Q: What does PBE+rVV10L give for FeCu4 in R-3m?
A: The theoretical bandgap energy is 0.00 eV.

Q: What does PBE give for hexagonal AlGaIn₂O₆ in P6̄m2?
A: The heat of formation is -1.96 eV atom⁻¹.

Task: estimate the r2SCAN result for monoclinic AlN₂Y in Cm (on the lattice of InAlN2).
Answer: theoretical smallest direct gap 2.754 eV

Q: What does rev-vdW-DF2 give for hexagonal MoTe₄W in P6̄m2 (at 4.5 GPa)?
A: The softest optical mode frequency at q = 0 (negative if unstable) is 36.39 cm⁻¹.

Q: What does PBEsol give for Mg3ZnO4 in Cmmm?
A: The unit-cell parameter a is 5.971 Å, the unit-cell parameter b is 8.451 Å, the cell length c is 2.992 Å, the calculated density is 4.450 g/cm³, the average nearest-neighbour interatomic distance is 2.101 Å and the shortest Mg–neighbor distance in the first coordination shell is 2.088 Å.

Q: What does r2SCAN give for monoclinic CLi₂O₇SiSn in P2₁/m?
A: The theoretical smallest direct gap is 4.001 eV.

Task: estimate the PBE result for monoclinic Co₂CuNi₃ in C2/m (remark: doubtful: it includes the strain energy of another functional's geometry).
Answer: heat of formation 0.04 eV atom⁻¹

Q: What does SCAN give for HfSn3O8 in P-42m (at 6 GPa)?
A: The harmonic mean of the directional hole effective masses is 1.275 mₑ.

Task: estimate the PBE+D3 result for monoclinic Mg₂SeTe₃Zn₂ in Pm (+3% biaxial strain in the (001) plane).
Answer: electron effective mass m* 0.11 mₑ

Task: estimate the PBEsol result for LaYAl2O6 in P-3m1.
Answer: harmonic mean of the directional hole effective masses 1.624 mₑ

Task: estimate the PBEsol result for rhombohedral SbTe₃ in R3m.
Answer: cell volume per atom 30.2 Å^3/atom

Q: What does PBE+D3(BJ) give for monoclinic Hf₂S₆Zr in C2/m (+1.5% biaxial strain in the (001) plane)?
A: The unit-cell parameter a is 19.04 Å, the unit-cell parameter b is 3.666 Å, the cell length c is 5.707 Å, the calculated density is 5.342 g/cm³, the average nearest-neighbour interatomic distance is 2.548 Å and the shortest S–neighbor distance in the first coordination shell is 2.545 Å.

Task: estimate the LDA+SOC result for cubic La₃Tl in Pm3̄m (+1.5% biaxial strain in the (001) plane, other dimensions held).
Answer: electronic DOS in a window of about ±0.2 eV centered on the Fermi energy 1.399 states/eV per atom

Q: What does PET-OMAD-S (machine-learned potential) give for monoclinic As₈GeSi₄Sn in Pm?
A: The softest optical mode frequency at q = 0 (negative if unstable) is -101.0 cm⁻¹.

Task: estimate the PBE result for Ti5Nb in Pmm2.
Answer: cell volume per atom 17.4 Å^3/atom

Q: What does PBEsol give for tetragonal AgCo₂ in I4/mmm (-3.6% biaxial strain in the (001) plane, other dimensions held)?
A: The average nearest-neighbour interatomic distance is 2.395 Å, the shortest Co–neighbor distance in the first coordination shell is 2.305 Å and the maximum first-shell Co–neighbour separation r_max is 2.305 Å.